Calculated properties

vdW-DF3-opt1 run on Sr2InO3F (P4/nmm) finished: hole mass (harmonic mean over directions) = 0.847 m_e
DFT-PBEsol run on Cd3HgS2Te2 (P3m1), +2% uniaxial strain along [0001], other dimensions held finished: energy relative to the unstrained cell = 2.912 meV/atom, uniaxial stress, positive in tension = 1.578 GPa
DFT-PBEsol run on Cs2LiSb (F-43m) (remark: doubtful) finished: mean electronic relative permittivity = 8.896, long-wavelength refractive index (mean over directions) = 2.983
DFT-r2SCAN run on SrCaTe2 (R3m) (remark: without LO-TO splitting) finished: top optical phonon = 207 cm-1
SOGGA11 run on AuAlF6 (R-3) finished: volume = 15 Å³/atom
HISS run on YRh2Ga2 (Fmmm) finished: density of states within about 0.4 eV of the Fermi level = 0.351 states/eV per atom
r2SCAN+D3(BJ) run on Ag2HfI6 (R-3) finished: energy of formation = -0.9 eV/atom
WC run on BeZnGe2As4 (I-4), +1% uniaxial strain along [110] finished: volume = 21 Å³/atom